DFT results

[r2SCAN meta-GGA] CoMn3Sc2 (Cmcm, No. 63): crystal density = 5.54 g/cc, energy relative to competing phases = 33 meV atom⁻¹, atomization energy per atom = 3.90 eV per atom, total density of states (TDOS) at EF = 0.65 per eV per atom
[r2SCAN+rVV10] CaTe4Tm2 (P2/m, No. 10): crystal density = 6.34 g/cc, energy relative to competing phases = 12 meV atom⁻¹; vs measured: CaTe4Tm2 (rhombohedral): density 6.27 g/cm³
[r2SCAN meta-GGA] spinel Cr2HgSe4: crystal density = 6.49 g/cc, energy relative to competing phases = -31 meV atom⁻¹, atomization energy per atom = 3.21 eV per atom
[r2SCAN meta-GGA] CsF4Tl (Pbcm, No. 57): crystal density = 5.78 g/cc, energy relative to competing phases = -4 meV atom⁻¹, atomization energy per atom = 3.46 eV per atom; vs measured: CsF4Tl (Pca21): density 5.86 g/cm³ (X-ray)
[r2SCAN+rVV10] BaP2Si (I-42d, No. 122): crystal density = 3.87 g/cc, energy relative to competing phases = 38 meV atom⁻¹, atomization energy per atom = 4.39 eV per atom
[r2SCAN+rVV10] Cu2GeSe4Tl2 (Ibam, No. 72): crystal density = 7.19 g/cc, energy relative to competing phases = 18 meV atom⁻¹, atomization energy per atom = 3.43 eV per atom
[r2SCAN+rVV10] O6Si2Ti (C2/c, No. 15): crystal density = 3.20 g/cc, energy relative to competing phases = 22 meV atom⁻¹, atomization energy per atom = 6.66 eV per atom
[PBE0] Al6Lu17O36W (P1, No. 1): crystal density = 8.73 g/cc, energy relative to competing phases = 79 meV atom⁻¹
[r2SCAN meta-GGA] NiPd3S4 (P42/m): crystal density = 6.28 g/cc, energy relative to competing phases = -10 meV atom⁻¹, atomization energy per atom = 4.08 eV per atom
[r2SCAN meta-GGA] AgCdGaTe3 (I-42d): crystal density = 5.79 g/cc, energy relative to competing phases = 10 meV atom⁻¹, atomization energy per atom = 2.67 eV per atom
[r2SCAN meta-GGA] C3N6Sc2 (R-3c, No. 167): crystal density = 2.35 g/cc, energy relative to competing phases = -67 meV atom⁻¹, atomization energy per atom = 6.28 eV per atom
[r2SCAN+rVV10] LiGeSbTe3 (P3m1): crystal density = 5.85 g/cc, energy relative to competing phases = 34 meV atom⁻¹, atomization energy per atom = 3.00 eV per atom
[r2SCAN+rVV10] cubic perovskite BaO3Si (Pm-3m, No. 221): crystal density = 6.56 g/cc, energy relative to competing phases = 456 meV atom⁻¹, atomization energy per atom = 5.94 eV per atom; vs measured: BaO3Si (P212121): density 4.4 g/cm³
[r2SCAN+U] MoO2 (Pnma, No. 62): crystal density = 5.95 g/cc, energy relative to competing phases = 83 meV atom⁻¹, total density of states (TDOS) at EF = 0.06 per eV per atom; vs measured: MoO2 (distorted rutile, P21/c): density 6.47 g/cm³
[r2SCAN meta-GGA] SrNi4O8 (R-3m): crystal density = 4.52 g/cc, energy relative to competing phases = -12 meV atom⁻¹, atomization energy per atom = 4.70 eV per atom
[r2SCAN meta-GGA] LaLuO3 (Pnma, No. 62): crystal density = 8.21 g/cc, energy relative to competing phases = -12 meV atom⁻¹, atomization energy per atom = 7.14 eV per atom
[r2SCAN meta-GGA] Bi3O36OsTa12 (Cm, No. 8): crystal density = 8.92 g/cc, energy relative to competing phases = 95 meV atom⁻¹, atomization energy per atom = 6.76 eV per atom
[r2SCAN meta-GGA] VIr2 (P4/mmm): crystal density = 17.49 g/cc, energy relative to competing phases = 38 meV atom⁻¹, atomization energy per atom = 6.84 eV per atom, total density of states (TDOS) at EF = 0.54 per eV per atom
[r2SCAN meta-GGA] zircon-type O4ScV: crystal density = 3.78 g/cc, energy relative to competing phases = -55 meV atom⁻¹, atomization energy per atom = 6.46 eV per atom; vs measured: density 3600 kg/m³
[r2SCAN meta-GGA] Rb2NpF6 (Cmcm): crystal density = 5.52 g/cc, energy relative to competing phases = -29 meV atom⁻¹, atomization energy per atom = 4.87 eV per atom
[r2SCAN meta-GGA] GaO4Sb (Cmmm, No. 65): crystal density = 6.53 g/cc, energy relative to competing phases = -100 meV atom⁻¹, atomization energy per atom = 4.54 eV per atom; vs measured: GaO4Sb (tetragonal, P42/mnm): density 6.57 g/cm³
[r2SCAN+rVV10] Ag2HgSe4Si (I-42m, No. 121): crystal density = 6.21 g/cc, energy relative to competing phases = 29 meV atom⁻¹, atomization energy per atom = 3.13 eV per atom
[r2SCAN meta-GGA] AlGaS4Sr (Fddd, No. 70): crystal density = 3.14 g/cc, energy relative to competing phases = 2 meV atom⁻¹, atomization energy per atom = 4.40 eV per atom
[r2SCAN+U+rVV10] orthorhombic CrO4V (Cmcm, No. 63): crystal density = 4.07 g/cc, energy relative to competing phases = -19 meV atom⁻¹
[r2SCAN+rVV10] La2O7Ti2 (Cmc21, No. 36): crystal density = 5.85 g/cc, energy relative to competing phases = 6 meV atom⁻¹, atomization energy per atom = 7.17 eV per atom; vs measured: La2O7Ti2 (monoclinic layered perovskite, P21): density 5.78 g/cm³ (theoretical density from unit cell)
[r2SCAN+rVV10] As4Sc3Th (Cmmm, No. 65): crystal density = 6.23 g/cc, energy relative to competing phases = 27 meV atom⁻¹, atomization energy per atom = 5.49 eV per atom, total density of states (TDOS) at EF = 0.24 per eV per atom
[r2SCAN meta-GGA] HNi8Ti8 (P4/mmm, No. 123), nonmagnetic calculation: crystal density = 6.57 g/cc, atomization energy per atom = 4.87 eV per atom, total density of states (TDOS) at EF = 1.10 per eV per atom
[r2SCAN+rVV10] Sb2Te2S (R-3m): crystal density = 5.85 g/cc, energy relative to competing phases = 5 meV atom⁻¹, atomization energy per atom = 2.90 eV per atom
[r2SCAN+rVV10] GdIrGe (Pnma): crystal density = 12.42 g/cc, energy relative to competing phases = -25 meV atom⁻¹, atomization energy per atom = 6.27 eV per atom, total density of states (TDOS) at EF = 0.40 per eV per atom
[r2SCAN+rVV10] Rb2MgO2 (Ibam): crystal density = 4.06 g/cc, energy relative to competing phases = 10 meV atom⁻¹, atomization energy per atom = 3.72 eV per atom
[r2SCAN meta-GGA] In3Li2O8Sb (P4332, No. 212): crystal density = 5.65 g/cc, energy relative to competing phases = 38 meV atom⁻¹, atomization energy per atom = 4.39 eV per atom
[r2SCAN meta-GGA] CaGeO5Sn (C2/c, No. 15): crystal density = 5.03 g/cc, energy relative to competing phases = -16 meV atom⁻¹, atomization energy per atom = 5.23 eV per atom